Calculated properties

one Al atom on suspended single-layer 1T-ZrS2 with a closest-spaced pair of V_S, one per face by rev-vdW-DF2 on r2SCAN+rVV10 geometries (remark: the same calculation in r2SCAN+rVV10 missed its lab check; the empty opening is metastable) -> E_ads at the most favorable site, referenced to the isolated atom, positive for binding 2.67 eV, energy at the penetration transition state, referenced to the free atom -1.83 eV, energy at the global minimum site vs. adatom on the pristine sheet -0.25 eV, relative energy of the pass-through transition state (zero: adatom on pristine sheet) 0.59 eV